{"compound": "Co", "space_group": "P63/mmc", "system": "free-standing 0.79 nm thick (0001) film, 4 atomic layers, with 9.6 H atoms/nm² adsorbed in an ordered layer on the top face", "method": "DFT-PBEsol", "geometry-optimised interlayer separation (layers 1 and 2 from the top) [Å]": 1.933, "geometry-optimised interlayer separation (layers 2 and 3 from the top) [Å]": 2.025, "geometry-optimised interlayer separation (layers 3 and 4 from the top) [Å]": 1.921}
{"compound": "am-Ga2O3", "system": "Ga atom (bonded to 4 O; 3.45 Å from the defect) at interstitial H (charge +1; as a hydroxyl; nearest metals Ga at 2.4 Å, Ga at 2.4 Å, Ga at 2.5 Å, Ga at 2.5 Å and Ga at 2.6 Å)", "method": "DFT (r2SCAN)", "remark": "such values missed their lab check; a learned potential made the glass; the sign means little, as η is near 1", "nuclear quadrupole coupling constant C_Q of ⁷¹Ga [MHz]": 18.7, "η (EFG)": 0.91}
{"compound": "α-cristobalite SiO2(101) with 4.9 single silanols per nm²", "system": "band of the symmetric N-C stretch of CH3 bonded to N (2 modes per cell) at the reacting site before the step O-Hf(C5H5)(NMe2)2* → O-HfH(C5H5)(NMe2)* + MeN=CH2 (earlier: HfCp(NMe2)3 binds at O-H and loses NMe2 as HNMe2), 1.6 nm² cell", "method": "r²SCAN+rVV10", "remark": "not checked against measurements", "infrared band strength per cell for out-of-plane polarisation [km/mol]": 11}
{"compound": "CH3CHI on EtCp-precovered Ru(0001) (1.9 EtCp/nm²)", "system": "surface cell area 1.59 nm²", "method": "r²SCAN+rVV10//rev-vdW-DF2", "remark": "the same calculation in rev-vdW-DF2 missed its lab check on clean surfaces; the clean surface's cell may differ in width", "shift in adsorption energy vs. the clean surface (positive if weaker) [eV]": 0.27}
{"compound": "O_i near the a-HfO2/a-Al2O3 interface", "system": "1.5 Å deep in amorphous Al2O3 measured from interface 1, site bonded to 2 O for charge +2 and to 2 Al + 1 Hf for charge -2, Fermi level at the VBM of amorphous HfO2, O2 molecules as reservoir", "method": "DFT (r2SCAN)", "remark": "one site in one model; not converged with the cell's size; not checked against measurements", "formation energy (q = -1) [eV]": 1.88, "formation energy (q = -2) [eV]": 2.49}
{"compound": "monoclinic ZrO2", "space_group": "P21/c", "system": "Cl on O's site next to Sc on Zr's site, in its lowest form at each charge", "method": "DFT (r2SCAN)", "remark": "not checked against measurements", "relaxation volume (charge state -1, electron reservoir at the VBM) [Å³]": 6.4, "relaxation volume at charge -1, Fermi level at the bottom of the conduction band [Å³]": 6.2}
{"compound": "zircon-type hafnium(IV) silicate", "system": "F–B complex (F_O–B_Si), charge -1, spin 1/2, about Cs symmetry, nucleus: O with 1 Si at 1.65 Å and 2 Hf at 2.08 to 2.25 Å, 2.85 Å from the atom with the most spin, mean of 2 alike", "method": "hybrid DFT (HSE06)", "remark": "this charge is never the stable one", "PAW-sphere p spin population of the atom [electrons]": 0.029}
{"compound": "amorphous In-Zn-O with In:Zn = 1:1", "system": "O atom (neighbours Zn at 1.94 Å (which has 4 O), Zn at 1.98 Å (5 O), In at 2.11 Å (5 O), In at 2.21 Å (6 O)), defect-free, melt-quenched sample 6, broadened by 1 eV, energy scale aligned to the experimental peak of ZnO", "method": "LAK with a full core hole on r²SCAN geometries", "remark": "not checked against measurements; a learned potential made the glass", "O K-edge absorption intensity at the top of peak 1 of 3 (as a cross section) [Mb]": 1.13, "cross section at the 2nd of 3 maxima in the O K-edge NEXAFS [Mb]": 0.83, "O K-edge XAS peak height (absolute cross section, 3rd of 3 peaks) [Mb]": 0.41}
{"compound": "ethyl mercaptan (C2H5SH) on a bare (100)-oriented TiC substrate", "system": "coverage 0.82 per nm², reacted: split into C2H5S (on C and Ti) and H (on C), 1 S-H bond opened", "method": "rev-vdW-DF2", "remark": "the same calculation in r2SCAN+rVV10 missed its lab check; other products may be lower", "adsorption energy of the reacted state relative to the gas-phase molecule (negative if exothermic) [eV]": -1.46}
{"compound": "amorphous Zr2Al2O7", "system": "reaction Zr-O + HCl → Zr-Cl + H-O of one molecule with one Zr-O bond, at one 2.06 Å bond picked for a low transition state, with the attacked Zr bonded to 7 O, and the leaving O to 1 Al and 2 Zr at angles of 101° and 137° to the bond", "method": "r²SCAN+rVV10", "remark": "this method missed its lab check on reaction energies; a learned potential made the glass; other bonds change too; the search is unsure in glasses with a metal; the molecule falls apart with no barrier; the attacked bond doesn't fully break", "energy of the product minus that of the free molecule plus the empty glass [eV]": -0.15}
{"compound": "aqueous conversion of [Cd(C3H3O4)(H2O)5]⁺ (octahedral, singlet, ligand bound by 1 carboxyl O, protonated at carboxyl O) to [Cd(C3H3O4)(H2O)6]⁺ (pentagonal bipyramidal, singlet, ligand bound by 1 carboxyl O, protonated at carboxyl O)", "system": "balanced by liquid water; ligand, in any protonation state: malonate", "method": "LC-ωPBE-D3(BJ)/SMD//B3LYP-D4 with no outer waters", "remark": "not checked against measurements", "change in standard Gibbs free energy at 25 °C [kJ/mol]": 27.7}
{"compound": "HfZrO4", "space_group": "Pc", "system": "La on Hf's site next to Mg on Hf's site, an ordered alloy, in its lowest form at each charge", "method": "DFT (r2SCAN)", "remark": "not checked against measurements", "relaxation volume (charge state -1, electron reservoir at the VBM) [Å³]": 12.5, "relaxation volume at charge -1, Fermi level at the bottom of the conduction band [Å³]": 10.4, "dΔE_f/dε for (001) in-plane biaxial strain (positive in tension), q = -1, εF = 0 at the VBM [meV/%]": -140, "dE_f/dε (uniaxial stress ∥ [100], tensile ε > 0, q = -1, EF = E_VBM) [meV/%]": 47}
{"compound": "the reaction Al(acac)Cl2* → Al(acac)Cl* + Cl* on Al/Cu-terminated η2-CuAl(001) (axes b < c < a)", "system": "acac: acetylacetonate", "method": "rev-vdW-DF2", "remark": "this method missed its lab check; the saddle has no imaginary mode on a rigid slab", "Ea from the adsorbed reactant [eV]": 0.03, "TS energy vs. gas-phase reactant [eV]": -2.35}
{"compound": "Ir in place of one Mo atom 2.3 Å below the stepped Mo(321) surface", "method": "r²SCAN+rVV10 on rescaled rev-vdW-DF2 geometries", "remark": "the same calculation in rev-vdW-DF2 missed its lab check on pure metals", "ΔE_sub (Ir from Ir(s), Mo to Mo(s)) [eV]": 0.63, "E_seg (vs. equivalent site 4.0 Å deep, negative when this site is preferred) [eV]": 0.41}
{"compound": "H-decorated B_Si near the (001) Si–Si4O5N2 interface", "system": "in the silicon, 7.7 Å away from interface 1", "method": "TASK", "remark": "one site in one model; one charge is only metastable; the passivant doesn't stay bonded at the defect; the same calculation in HSE06 missed its lab check", "ε(-1/-2) − E_VBM, Si [eV]": 1.32}
{"compound": "intermediate in the gas-phase ligand-exchange reaction HfCl4 + BBr3 → HfBrCl3 + BBr2Cl", "system": "singlet, with both the reactant and the product bonds", "method": "ωB97X-D3(BJ)", "entropy relative to the separated reactants at 298 K and 1 bar [J/(mol K)]": -170.7, "hafnium–bromine interatomic distance for the additional bond joining the reactants [Å]": 2.79, "Mayer bond order of the additional Hf–Br bond between the two reactants": 0.46, "Hirshfeld charge of the first reactant fragment [e]": -0.04}
{"compound": "adsorbed CH3OH on the rhodium (111) surface already bearing 1.9 methylcyclopentadienyl groups per square nanometer", "system": "surface cell area 1.57 nm²", "method": "rev-vdW-DF2", "remark": "this method missed its lab check on clean surfaces; the clean surface's cell may differ in width; it binds differently on the clean surface", "shift in adsorption energy vs. the clean surface (positive if weaker) [eV]": 0.15}
{"compound": "aluminium nitride (AlN)", "system": "vacancy–Hf complex (V_N–Hf_Al), charge +1, spin 1/2, about Cs symmetry, nucleus: Al with 3 N at 1.88 to 1.91 Å, 3.01 Å from the atom with the most spin, mean of 2 alike", "method": "r²SCAN on HSE06 geometries", "quadrupole coupling constant CQ(²⁷Al) [MHz]": 7.08, "Voronoi spin population of the atom [electrons]": 0.154}
{"compound": "polar orthorhombic (Pca21) ZrO2 with Sc on 6.25% of the cation sites, compensating vacancies on 1.56% of the O sites and uncompensated vacancies on 3.12% of the O sites", "system": "stress-free, one quasi-random Zr30Sc2O61 cell, uniform polarization reversal through the tetragonal structure", "method": "DFT (LDA)", "remark": "not checked against measurements; probably an upper bound", "ΔEsw (switching barrier) [meV per formula unit]": 28.2}
{"compound": "amorphous In-Ga-Zn oxide (In:Ga:Zn = 1:4:1)", "system": "O atom (bonded to 1 In and 2 Ga; 2.70 Å from the defect) at an O vacancy (charge 0; the missing O was bonded to 1 In, 1 Ga and 1 Zn; nearest metals In at 2.3 Å, Zn at 2.3 Å, Ga at 2.6 Å, Ga at 2.6 Å and Zn at 3.2 Å)", "method": "LAK on r²SCAN geometries", "remark": "such values missed their lab check; a learned potential made the glass; it may ionize in a larger cell; includes a lasting rearrangement of the glass", "¹⁷O C_Q [MHz]": 4.46}
{"compound": "gold dialuminide (AuAl2)", "space_group": "No. 225", "system": "migration of the Al vacancy, self-diffusion", "method": "RPBE on r²SCAN geometries", "remark": "not checked against measurements; activation energies built on it missed their lab check", "activation energy for migration in three dimensions [eV]": 0.86}
{"compound": "gaseous ZrC10H27N3Si in the saturated vapor over solid Zr2(C6H15NSi)2(NMe2)4 (C6H15NSi has SMILES CC[Si]([N-2])(CC)CC)", "system": "hypothetical molecular crystal built by substitution into the Ti analogue's structure, P21/c, 2 f.u. per primitive cell", "method": "rev-vdW-DF2", "remark": "this method missed its lab check on differences between like compounds; melting and decomposition are ignored; this method overstates metal-organics' vapor pressures, on average over tenfold; this functional's sublimation energies depend on the pseudopotentials", "equilibrium mole fraction at the temperature corresponding to a vapor pressure of 1 mmHg": 8.2e-19}
{"compound": "bare m-HfO2(-111) surface", "system": "N atom (in C2H6N; bonded to 2 C, and to Hf of the surface) of the adsorbed product of the step Zr(NMe2)4 → Zr(NMe2)3* + NMe2*, surface coverage 0.76 nm⁻²", "method": "HSE06 ΔSCF on r²SCAN+rVV10 geometries", "remark": "its lab check passed, but had no case like this; the product may have lower forms", "EB(N 1s) (adsorbate-free surface E_vac = 0, calibrated to one experimental line) [eV]": 402.08}
{"compound": "dissociation of Al(CH3CH(CH2)CH3)(Me-amd)* into Al(Me-amd)* and CH3CH(CH2)CH3* on Al/Ru-terminated RuAl(110)", "system": "Me-amd: N,N'-dimethylacetamidinate", "method": "RPBE//rev-vdW-DF2", "remark": "the top lies below the separated reactants or products", "Ea from the adsorbed reactant [eV]": -0.01}
{"compound": "amorphous InGaZnO4 generated with a cooling rate of 270 K/ps", "system": "O atom (bonded to 2 In and 2 Zn; 3.59 Å from the defect) at an O vacancy with one H 4.6 Å away (charge +1; as H on metal; the missing O was bonded to 1 In and 3 Zn; the metals nearest to the vacant site are Zn at 1.9 Å, Zn at 2.3 Å, In at 2.6 Å, Zn at 2.9 Å and Ga at 3.2 Å)", "method": "LAK on r²SCAN geometries", "remark": "such values missed their lab check; a learned potential made the glass; includes a lasting rearrangement of the glass", "¹⁷O C_Q [MHz]": -1.82}
{"compound": "alpha-tin(II) oxide", "space_group": "No. 129", "system": "N–In complex (N_O–In_Sn), charge -1, Cs symmetry, atom: the defect's N, with 3 Sn and 1 In as neighbours", "method": "DFT (r2SCAN)", "single-atom spring constant k_max along the stiffest direction with all other atoms clamped [eV/Å²]": 15.1, "on-site IFC (intermediate axis, other atoms fixed) [eV/Å²]": 14.1, "on-site force constant along the softest direction (all other atoms fixed) [eV/Å²]": 9.34}
{"compound": "amorphous In-Ga oxide (In:Ga = 3:1)", "system": "In atom (bonded to 6 O; 3.54 Å from the defect) at an O vacancy holding one H (charge +1; as H on metal; the missing O was bonded to 3 In and 1 Ga; nearest metals Ga at 2.0 Å, In at 2.1 Å, In at 2.2 Å, In at 2.4 Å and In at 3.6 Å)", "method": "DFT (r2SCAN)", "remark": "not checked against measurements; a learned potential made the glass; without the cell's charged background, about 0.2 eV higher per unit of positive charge; with the core hole its sign may differ", "initial-state In 1s core-level shift (CLS) from the mean In binding energy in the defect-free film [eV]": 0.08, "In 1s binding energy shift in the initial-state approximation, relative to the same atom without the defect [eV]": 0.15}
{"compound": "amorphous In-Zn-O with In:Zn = 1:5", "system": "Zn atom (bonded to 4 O at 1.97 to 2.00 Å), melt-quench model no. 6, without defects", "method": "LAK on r²SCAN geometries", "remark": "such values missed their lab check; a learned potential made the glass", "QCC C_Q for Zn-67 [MHz]": 8.5}
{"compound": "Ti in place of one Al atom 2.9 Å below the Al-terminated NiAl(100) surface", "method": "RPBE on rescaled rev-vdW-DF2 geometries", "remark": "the same calculation in rev-vdW-DF2 missed its lab check on pure metals", "E_seg (vs. equivalent site 5.7 Å deep, negative when this site is preferred) [eV]": -0.15}
{"compound": "dissociative electron ionisation of an isolated Fe(CO)4(N2) molecule into Fe(CO)3(N2)⁺, neutral CO and 2 outgoing electrons", "method": "ωB97M-V//ωB97X-D3(BJ)", "remark": "far from the other functionals; the double hybrid and the other functionals disagree; a ground state's spin is unsure", "thermochemical onset at 0 K [eV]": 7.59}
{"compound": "gas-phase ligand exchange Mo(allyl)Cp(CO)2 + SiH2Cl2 = MoHCp(CO)2 + SiHCl2CH2CHCH2", "method": "ωB97X-D3(BJ)", "activation entropy ΔS‡ at 298 K and 1 bar for the singlet pathway from isolated reactants [J/(mol K)]": -187.7, "zero-point vibrational energy contribution to the enthalpy of activation from separated reactants along the singlet path [kJ/mol]": 2.2}
{"compound": "CHC(O)CO(ads) → CHC(C)O(ads) + O(ads) on the Ir(100) surface", "method": "RPBE//rev-vdW-DF2", "Ea from the adsorbed reactant [eV]": 0.92}